First-principles data

[DFT-PBEsol] Pd13Te3 (space group Fd-3m), Se substituting for Te (site 1 of 2), 1 in 6: mean density of states in a window of roughly ±0.4 eV centred on E_F = 0.630 states/eV per atom
[DFT-HSE06] Ti₃TaGe₂Si₆ (space group C222), neutral Ta on the Ti site (next to 4 Ge and 6 Si), 48-atom cell: mean density of states in a window of roughly ±0.4 eV centred on E_F = 0.209 states/eV per atom
[BEEF-vdW] Hf₅TaAg₂ (space group P4̄m2): mean density of states in a window of roughly ±0.4 eV centred on E_F = 0.960 states/eV per atom
[TM] TiIrGe (space group P6̄2c): mean density of states in a window of roughly ±0.4 eV centred on E_F = 0.433 states/eV per atom
[TM] Co₂AlGe (space group P4/mmm): mean density of states in a window of roughly ±0.4 eV centred on E_F = 0.512 states/eV per atom
[DFT-r2SCAN] Ni₂Si (space group P6̄2m), In dopant on a Si site (11-fold site), 1 in 9 (remark: doubtful: the average over energy may be far from the value at the Fermi level itself, and can even change the other way): mean density of states in a window of roughly ±0.4 eV centred on E_F = 0.378 states/eV per atom
[SCAN+rVV10] MoNi₂Si₃ (space group R3m): mean density of states in a window of roughly ±0.4 eV centred on E_F = 0.442 states/eV per atom
[DFT-PBEsol] NbMoCr₄ (space group F4̄3m), vanadium dopant on a Mo site, 1 in 4: mean density of states in a window of roughly ±0.4 eV centred on E_F = 1.268 states/eV per atom
[r²SCAN+rVV10] La₂Rh₄AgSb₃ (space group P4̄m2), Sr dopant on a La site, 1 in 8: mean density of states in a window of roughly ±0.4 eV centred on E_F = 0.574 states/eV per atom
[DFT-r2SCAN] Ba₆NO₃F₂ (space group C2/m): mean density of states in a window of roughly ±0.4 eV centred on E_F = 0.195 states/eV per atom
[DFT (LDA)] Rh₅PtAl₆ (space group C2/m), Pb dopant on an Al site (next to 6 Al, 2 Pt and 6 Rh), 1 in 18: mean density of states in a window of roughly ±0.4 eV centred on E_F = 0.307 states/eV per atom
[r²SCAN+rVV10] Ca2RuNiGe2 (space group P-4m2), neutral Ge-on-Ca antisite, 24-atom cell: mean density of states in a window of roughly ±0.4 eV centred on E_F = 0.541 states/eV per atom